According to HSE06 + SOC, the Si/SiGe (Ge content 37.5%) heterojunction grown on Si$_{0.625}$Ge$_{0.375}$(001) has an electron barrier from the first layer into the second of 0.317 eV, a hole barrier from the first layer into the second of -0.202 eV, a theoretical first layer's gap of 0.875 eV and a theoretical second layer's gap of 0.990 eV.

According to HSE06 + SOC, the Cd$_{0.6875}$Mg$_{0.3125}$Se$_{0.25}$Te$_{0.75}$/CdMgTe (Cd content 68.75%) heterojunction grown on CdTe(001) has an electron barrier from the first layer into the second of 0.230 eV, a hole barrier from the first layer into the second of -0.0404 eV, a theoretical first layer's gap of 1.54 eV and a theoretical second layer's gap of 1.73 eV.